DFT results

Ag2SnF7 (space group C2/c) was studied in derived from the RPA on formation and cohesion (on r2SCAN's orbitals), where its formation energy per F atom by the RPA equals -2.62 eV.

Within derived from the RPA on formation and cohesion (on r2SCAN's orbitals), NaSnF5 (space group C2/c) is found to have a formation energy per F atom by the RPA of -3.88 eV.

Within derived from the RPA on formation and cohesion (on r2SCAN's orbitals), SnLiF5 (space group C2/c) is found to have a formation energy per F atom by the RPA of -3.90 eV.

Within derived from the RPA on formation and cohesion (on r2SCAN's orbitals), CdPbF6 (space group R-3) is found to have a formation energy per F atom by the RPA of -2.78 eV.

Within derived from the RPA on formation and cohesion (on r2SCAN's orbitals), IrSrF6 (space group R-3) is found to have a formation energy per F atom by the RPA of -3.29 eV.